When the (10-10) face of R8 Ge (d$_{slab}$ = 6.4 Å, hydrogen termination) is calculated with RPBE, the ionization potential is 4.69 eV.
We ran r2SCAN on the (0001) face of alpha-Ga$_{2}$O$_{3}$ (space group R-3c) (6.7 Å thick film) and found that its ionization potential is 7.26 eV.
When the (11-20) face of Hg$_{2}$PBr (space group R3m) (6.4 Å thick film) is calculated with revPBE, the ionization potential is 5.30 eV.
When the (11-20) face of InAlPAs (space group R3m) (10.1 Å thick film) is calculated with HSE06, the ionization potential is 5.57 eV.
When the (11-20) surface of Al2CS (space group R3m) (6.9 Å film) is calculated with PBE, the ionization potential is 4.84 eV.
When the (11-20) face of AlBN$_{2}$ (space group P3m1) (8.6 Å thick film) is calculated with PBEsol+D3(BJ), the ionization potential is 5.17 eV.
We ran PBE on the (110) surface of Lu2Si2O7 (space group C2/m) (10.6 Å film) and found that its ionization potential is 6.61 eV.
When the (010) surface of HfZrO4 (space group Pc) (10.1 Å film) is calculated with SCAN, the ionization potential is 7.41 eV.
When a sheet of 3R-MoSe2 (space group R3m) (1 layer) is calculated with optB88-vdW, the ionization potential is 5.64 eV.
We ran rSCAN on the (001) face of clausthalite (PbSe) (12.5 Å thick film) and found that its ionization potential is 4.67 eV.
We ran LDA on a free-standing 2D crystal of InGaSe$_{2}$ (space group P-3m1) (number of layers: 1) (remark: doubtful) and found that its ionization potential is 6.28 eV.
We ran PBE on the (100) surface of Ga2Al3P2As3 (space group Imm2) (6.0 Å film) and found that its ionization potential is 5.35 eV.